When In4AlGaPAs5 in Cm is calculated with SevenNet-l3i5 (machine-learned potential), the polycrystalline longitudinal sound velocity is 4.257 km s⁻¹, the polycrystalline transverse sound velocity is 2.297 km s⁻¹ and the elastic Debye temperature θD is 254.3 K. When SnGe2Si21 in Cmm2 is calculated with GFN1-xTB (tight binding), the polycrystalline longitudinal sound velocity is 6.925 km s⁻¹, the polycrystalline transverse sound velocity is 3.578 km s⁻¹ and the elastic Debye temperature θD is 415.5 K. When Li2Ag2SO in Immm is calculated with GGA-PBE, the polycrystalline longitudinal sound velocity is 3.656 km s⁻¹, the polycrystalline transverse sound velocity is 1.471 km s⁻¹ and the elastic Debye temperature θD is 190.4 K. We ran GFN1-xTB (tight binding) on Al7Ga2P3As6 in Cm and found that its polycrystalline longitudinal sound velocity is 5.429 km s⁻¹, its polycrystalline transverse sound velocity is 2.887 km s⁻¹ and its elastic Debye temperature θD is 343.7 K. When CsRbBrI in I4/mmm is calculated with PBE+D4, the polycrystalline longitudinal sound velocity is 2.360 km s⁻¹, the polycrystalline transverse sound velocity is 1.309 km s⁻¹ and the elastic Debye temperature θD is 124.3 K. When L12 FeNi3 in Pm-3m is calculated with EAM (force field), the polycrystalline longitudinal sound velocity is 5.394 km s⁻¹, the polycrystalline transverse sound velocity is 2.838 km s⁻¹ and the elastic Debye temperature θD is 423.6 K. Measurements on FeNi3 (phase not stated) find a Debye temperature of 400 K (calorimetric, approximate value, specific heat). When c-boron nitride is calculated with GGA-PBE, the polycrystalline longitudinal sound velocity is 15.97 km s⁻¹, the polycrystalline transverse sound velocity is 10.51 km s⁻¹ and the elastic Debye temperature θD is 1889 K. Measurements on it find a longitudinal speed of sound of 16000 m/s (zinc blende, orientational average, inelastic X-ray scattering), a transverse speed of sound of 11200 m/s, or 11.2 km/s (zinc blende, orientational average, inelastic X-ray scattering) and a Debye temperature of 1730 K (cubic, zinc blende). We ran PET-MAD-S 1.6 (machine-learned potential) on zinc-blende mercury(II) selenide in F-43m and found that its polycrystalline longitudinal sound velocity is 2.840 km s⁻¹, its polycrystalline transverse sound velocity is 1.273 km s⁻¹ and its elastic Debye temperature θD is 137.9 K. Measurements on it find a Debye temperature of 151 K. When caesium iodide in Fm-3m is calculated with r²SCAN, the polycrystalline longitudinal sound velocity is 2.091 km s⁻¹, the polycrystalline transverse sound velocity is 1.127 km s⁻¹ and the elastic Debye temperature θD is 96.10 K. When CsI (CsCl structure, Pm-3m) is measured, the transverse speed of sound is 1.267 km/s (polycrystal, derived from elastic constants and density, VRH average). When CsI (CsCl type, Pm-3m) is measured, the longitudinal speed of sound is 2.225 km/s (286 K, Hill average from single-crystal constants, ultrasonic pulse) and the Debye temperature is 127 K (298 K). When Ga2AlInS6 in R3 is calculated with GGA-PBEsol, the polycrystalline longitudinal sound velocity is 5.721 km s⁻¹, the polycrystalline transverse sound velocity is 2.866 km s⁻¹ and the elastic Debye temperature θD is 360.9 K. We ran LDA on germanium and found that its polycrystalline longitudinal sound velocity is 5.151 km s⁻¹, its polycrystalline transverse sound velocity is 3.166 km s⁻¹ and its elastic Debye temperature θD is 372.0 K. In experiments on it, the longitudinal speed of sound is 5.41 km/s, the transverse speed of sound is 3.207 km/s (cubic, 0 K) and the Debye temperature is 362 K (below 4 K). We ran GGA-PBEsol on zinc-blende GaP in F-43m (remark: doubtful) and found that its polycrystalline longitudinal sound velocity is 6.027 km s⁻¹, its polycrystalline transverse sound velocity is 3.571 km s⁻¹ and its elastic Debye temperature θD is 433.3 K. Measurements on it find a longitudinal speed of sound of 6.32 km/s (298 K), a transverse speed of sound of 3.75 km/s and a Debye temperature of 446 K (sphalerite).